First-principles data

Compound	Space group	System	Method	Remark	E_surf [J m-2]
Ta₂BC(101) surface	Cmcm, orthorhombic	-	DFT (PBEsol)	-	2.57
MgZrRh₂(112̄1) surface	P6₃/mmc, hexagonal	-	r2SCAN meta-GGA	-	1.71
RbLaO2	R-3m	(10-17) surface	r2SCAN meta-GGA	-	0.53
ScNi3Cu2	P63mc	(11-20) surface, no spin	r2SCAN meta-GGA	-	2.02
ErCl2	F-43m	(110) surface	r²SCAN+D4	-	0.46
Ba₂CuSi(0001) surface	R3m, rhombohedral	-	r²SCAN+rVV10	-	0.34
SrY₂Al₂Ge₂Te₃(010) surface	Cm, monoclinic	-	r²SCAN+rVV10	-	0.83
C14 Laves phase KAu₂(0001) surface	P6₃/mmc, hexagonal	another cut	r2SCAN meta-GGA	-	0.44
monoclinic Cu₂SiS₃(021) surface	-	-	r²SCAN+rVV10	may be polar	0.70
TaO(201) surface	C2/m, monoclinic	-	r2SCAN meta-GGA	-	1.40
Cu₃O₄(130) surface	C2/m, monoclinic	-	r²SCAN+U+rVV10	-	0.56
Sc2InN	P63/mmc	(0001) surface	DFT (PBEsol)	-	1.56